Calculated properties

We ran PBE+U on AuCuO (Cmme) and found that its volume per atom is 16.0 A^3/atom. When Sc3AlN4 (Pm-3m) is calculated with PBE, the Hill shear modulus is 157.9 GPa, the Young's modulus (Voigt–Reuss–Hill average) is 376.4 GPa, the elastic stiffness constant C11 is 380.7 GPa, the elastic stiffness constant C12 is 114.8 GPa and the elastic stiffness constant C44 is 177.2 GPa. When ZrSi2N4 (R3m, rhombohedral) ((0001) in-plane biaxial strain of +3.6%) is calculated with GFN1-xTB (tight binding), the volume per atom is 10.6 A^3/atom. We ran GFN1-xTB (tight binding) on ordered Sn0.125Si0.375Ge0.5 (I-42m, tetragonal) (sheared by +1.2% between the [001] and [110] axes) and found that its strain energy Es is 0.459 meV per atom and its shear stress component is 0.505 GPa. We ran PBE on TiNbC2 (R-3m, rhombohedral) and found that its ΔHf is -0.79 eV/atom. We ran PBEsol on tetragonal PbTiO3 (P4mm) (+0.8% biaxial strain in the (110) plane) and found that its lattice parameter a is 3.869 angstrom, its theoretical density is 7.833 g/cm3, its nearest-neighbor distance averaged over all atoms is 1.991 angstrom, its shortest bond length from O to its first coordination sphere is 1.758 angstrom, its longest O–neighbour distance in the first coordination sphere is 1.973 angstrom and its εzz (z normal to the (110) plane) is -0.409 %. Measurements on unstrained PbTiO3 (P4mm) find a density of 7.9 g/cm³ (single crystal). Measurements on unstrained PbTiO3 (tetragonal perovskite, P4mm) find a = 3.902, c = 4.156 Å (single crystal, 298 K, neutron diffraction). We ran mBJ on LuAgF4 (R-3m) and found that its calculated smallest valence-to-conduction band gap at the same k-point is 5.009 eV. We ran PBEsol on HfTiN2 (P4/mmm) (+1.5% biaxial strain in the (001) plane) and found that its volume per atom is 10.7 A^3/atom. We ran GFN1-xTB (tight binding) on B6N5P (P-6m2, hexagonal) and found that its elastic stiffness constant C44 is 2.30 GPa and its ν (Hill average) is 0.304. We ran LAK on ordered Pb3P0.5As1.5 (R-3m, rhombohedral) ((0001) in-plane biaxial strain of +1%) (remark: doubtful: it includes the strain energy of another functional's geometry) and found that its strain energy Es is -4.301 meV per atom. We ran optB88-vdW+U on MnCdC2O6 (R-3, rhombohedral) and found that its largest on-site spin moment is 4.627 μB. We ran LDA on ordered Si0.5Ge0.25Sn0.25 (P-4m2, tetragonal) ((001) in-plane biaxial strain of -2.4%) and found that its wavenumber of the lowest-lying optical phonon at the Brillouin zone centre (negative if imaginary) is 70.28 cm^-1. We ran LDA on an atomically thin sheet of AuHO2 (uniaxially strained by +1.5% along a shortest lattice vector) (remark: doubtful) and found that its valence band maximum below the vacuum level is 6.19 eV. When Ge5C3 (P-43m, cubic) is calculated with PBE, the Vickers hardness HV from an empirical formula is 14.20 GPa, the vL (polycrystal) is 6.694 km/s, the shear sound speed (polycrystalline) is 4.106 km/s and the Debye temperature from elastic wave velocities is 548.8 K. We ran PBE+D3(BJ) on Ti2CS2 (I4/mmm) (-1% biaxial strain in the (001) plane) and found that its lattice parameter a is 4.008 angstrom, its theoretical density is 3.475 g/cm3, its nearest-neighbor distance averaged over all atoms is 2.211 angstrom, its shortest bond length from C to its first coordination sphere is 2.004 angstrom, its longest C–neighbour distance in the first coordination sphere is 2.004 angstrom and its εzz (z normal to the (001) plane) is 1.109 %. We ran PBE on Ga2Al3BN6 (P3m1) and found that its electron band mass is 0.32 m0. We ran r2SCAN on fcc elemental tantalum and found that its DOS within ~0.2 eV of EF is 1.105 states/eV per atom, its average Fermi velocity is 5.830 10⁵ m/s and its energy relative to bcc is 233.6 meV per atom. We ran rigid-ion Morse (force field) on MgCo3O4 (Amm2, orthorhombic) (remark: not the ground state) and found that its wavenumber of the lowest-lying optical phonon at the Brillouin zone centre (negative if imaginary) is 58.82 cm^-1. When AgBi2S3Br (P21/m) (-1.2% uniaxial strain along [100]) is calculated with PBEsol, the volume per atom is 23.2 A^3/atom. We ran PET-MAD-S 1.6 (machine-learned potential) on wurtzite indium monoantimonide (biaxially strained by +2% in the (10-10) plane, cell otherwise fixed) and found that its strain energy Es is 8.831 meV per atom and its ⟨σ∥⟩ (tension positive) is 1.921 GPa. When cubic SbRb3 (Fm-3m, cubic) is calculated with PBE+D3(BJ), the volume per atom is 41.9 A^3/atom. When Sc2Bi2As3I3 (C2/m) is calculated with PBE+D3(BJ), the DOS within ~0.2 eV of EF is 0.167 states/eV per atom. When WNbC2 (R-3m, rhombohedral) is calculated with r2SCAN, the DOS within ~0.2 eV of EF is 0.410 states/eV per atom and the average Fermi velocity is 7.230 10⁵ m/s. We ran RPBE+D3 on zinc-blende gallium bismide and found that its calculated bandgap is 0.00 eV.